First-principles data

[r2SCAN] Pd3C (R-3c): B0 = 175 GPa